Computed values

Q: What does r2SCAN+D3(BJ) give for C₆H₁₁NS₅ [P1, No. 1]?
A: The E_f is -0.08 eV atom⁻¹.

Q: What does PET-MAD-S 1.6 (machine-learned potential) give for Be₂C [Fm-3m, No. 225]?
A: The E_f is -0.32 eV atom⁻¹.
In experiments on Be2C (Fm-3m), the formation enthalpy is -27.96 kcal/mol, or -0.4042 eV/atom (298.15 K).

Q: What does MACE-MPA-0 (machine-learned potential) give for AlCr₃FeSe₈Zn [R3m, No. 160] (remark: not the ground state)?
A: The E_f is -0.54 eV atom⁻¹.

Q: What does DFT-PBEsol give for HfZr2CrC4 [P1] (P1 order)?
A: The E_f is -0.55 eV atom⁻¹.

Task: estimate the DFT-PBEsol result for SrBa2YTe4 [P2/m].
Answer: E_f -1.66 eV atom⁻¹

Q: What does DFT-r2SCAN give for La₂Ni₃Pd₄ [Fmmm, No. 69]?
A: The E_f is -0.50 eV atom⁻¹.

Q: What does DFT-PBEsol give for Al₂Au₂Ni₂TaZr [P3m1, No. 156]?
A: The E_f is -0.47 eV atom⁻¹.

Q: What does rev-vdW-DF2 give for CaPdGa [P21/c] (remark: doubtful: it includes the strain energy of another functional's geometry)?
A: The E_f is -0.74 eV atom⁻¹.